Simulation summary

AgO8S2Sr in P-1
functional: r2SCAN
dNN(S–O): 1.46 Å
dNN(Ag–O): 2.19 Å
dNN(Sr–O): 2.69 Å

F10Rb4V3 in I4/mmm
functional: r²SCAN+U
dNN(V–F): 2.08 Å
dNN(Rb–F): 2.80 Å

La4Sn2O in P21/m
functional: r2SCAN
dNN(La–O): 2.33 Å
dNN(La–Sn): 3.21 Å

Al7Ba2Si in P-4m2
functional: r2SCAN
nearest-neighbour Al–Al distance: 2.66 Å
dNN(Al–Si): 2.66 Å
dNN(Ba–Al): 3.52 Å

F8HgRb2 in C2/m
functional: r2SCAN
nearest-neighbour F–F distance: 1.42 Å
dNN(Hg–F): 2.07 Å
dNN(Rb–F): 2.83 Å

AlMg15 in P-6m2
functional: r2SCAN
dNN(Mg–Al): 3.09 Å
nearest-neighbour Mg–Mg distance: 3.11 Å

Br2Cs2F4Ru in Fmmm
functional: r²SCAN+rVV10
dNN(Ru–F): 1.89 Å
dNN(Ru–Br): 2.49 Å
dNN(Cs–F): 3.27 Å

MnO4Zn3 in Pmn2_1
functional: r²SCAN+U
dNN(Zn–O): 1.96 Å
dNN(Mn–O): 2.05 Å

CrV2O6 in P-1
functional: r²SCAN+U
dNN(V–O): 1.68 Å
dNN(Cr–O): 1.93 Å

Ga3Rh4V in P4/mmm
functional: r2SCAN
dNN(Rh–Ga): 2.59 Å
dNN(V–Rh): 2.63 Å

Cs2LaU3O12 in R-3m
functional: r2SCAN
dNN(U–O): 1.95 Å
dNN(La–O): 2.42 Å
dNN(Cs–O): 3.44 Å

SrGe2O5 in C2/c
functional: r2SCAN
dNN(Ge–O): 1.76 Å
dNN(Sr–O): 2.45 Å

Al3Cu2NiScTi2 in Amm2
functional: r2SCAN
dNN(Cu–Al): 2.39 Å
dNN(Ni–Al): 2.43 Å
dNN(Ti–Ni): 2.57 Å
dNN(Sc–Ni): 2.69 Å

N3Sr3W in Cmcm
functional: r2SCAN
dNN(W–N): 1.88 Å
dNN(Sr–N): 2.62 Å

NpRb2Se3 in C2/m
functional: r²SCAN+rVV10
dNN(Np–Se): 2.86 Å
dNN(Rb–Se): 3.25 Å

GaTaZr in Fmmm
functional: r2SCAN
nearest-neighbour Ga–Ga distance: 2.62 Å
dNN(Ta–Ga): 2.76 Å
nearest-neighbour Zr–Zr distance: 2.79 Å

La4RuSb in P2_1/m
functional: r2SCAN
dNN(La–Ru): 2.68 Å
dNN(La–Sb): 3.32 Å

Ca2Ga3MgPt2 in Cm
functional: r2SCAN
dNN(Pt–Ga): 2.58 Å
dNN(Mg–Pt): 2.66 Å
dNN(Ca–Pt): 2.86 Å

C17H11NO in Pc
functional: r²SCAN+rVV10
dNN(C–H): 1.08 Å
dNN(C–N): 1.16 Å
nearest-neighbour C–C distance: 1.36 Å
dNN(C–O): 1.36 Å

Tm2Fe2Si2C in C2/m
functional: r2SCAN
dNN(Fe–C): 1.78 Å
dNN(Fe–Si): 2.28 Å
dNN(Tm–C): 2.53 Å

Cl4FeRa in I4_122
functional: r²SCAN+U+rVV10
dNN(Fe–Cl): 2.31 Å
dNN(Ra–Cl): 3.19 Å

CoTaZn2 in P4mm
functional: r2SCAN
dNN(Co–Zn): 2.50 Å
dNN(Ta–Co): 2.63 Å
nearest-neighbour Zn–Zn distance: 2.65 Å

Al2HfPd in Cmcm
functional: r2SCAN
dNN(Pd–Al): 2.49 Å
dNN(Hf–Pd): 2.74 Å

Ca2GaNiRh in Imm2
functional: r2SCAN
dNN(Ni–Ga): 2.44 Å
dNN(Rh–Ga): 2.49 Å
dNN(Ca–Rh): 2.98 Å